Simulation summary

optPBE-vdW predicts that the ScTiSi(001) surface (space group No. 129) (7.2 Å film) has a work function of 3.3 eV.